Formula & Space group & Method & Remark & Energy of mixing from InGa3O6 and InSc3O6 in the R3 structure [meV/atom] \\
\hline
InSc2GaO6 & R3 & HSE06+D3(BJ)-ATM & doubtful: it includes the strain energy of another functional's geometry & 19.67 \\